Computed values

C$_6$H$_8$O$_4$ (No. 1), 4 GPa; rev-vdW-DF2 (remark: doubtful); hole conductivity effective mass (directional harmonic mean): 4.389 mₑ
SrWO4 (P2/c), -1.5% uniaxial strain along [001]; mBEEF; hole conductivity effective mass (directional harmonic mean): 1.918 mₑ
Hf$_2$ZrTiO$_8$ (No. 12), (001)-plane biaxial strain: +1.5%; GAM; hole conductivity effective mass (directional harmonic mean): 2.314 mₑ
Ca$_2$AsH (No. 129); DFT (PBEsol); hole conductivity effective mass (directional harmonic mean): 0.508 mₑ; polycrystalline shear modulus in the Voigt-Reuss-Hill approximation: 38.19 GPa; E$_{VRH}$: 91.81 GPa; C$_{11}$: 93.99 GPa; C$_{12}$: 31.46 GPa
BaHOI (No. 186); r2SCAN meta-GGA; hole conductivity effective mass (directional harmonic mean): 1.177 mₑ; polycrystalline shear modulus in the Voigt-Reuss-Hill approximation: 9.02 GPa; E$_{VRH}$: 24.35 GPa; C$_{11}$: 46.66 GPa; C$_{12}$: 23.08 GPa
HfZr$_2$S$_3$Se$_3$ (No. 146), -1% strain applied along the [11$\bar{2}$0] axis; r²SCAN+D3(BJ); hole conductivity effective mass (directional harmonic mean): 0.327 mₑ; energy relative to the unstrained structure: 0.991 meV/atom; σ (uniaxial, tension positive): -1.263 GPa
Cs$_2$AuCuTe$_2$ (No. 12); r2SCAN meta-GGA (remark: doubtful); hole conductivity effective mass (directional harmonic mean): 0.453 mₑ
arsenic(V) sulfide (As$_2$S$_5$) (No. 12); TM; hole conductivity effective mass (directional harmonic mean): 0.800 mₑ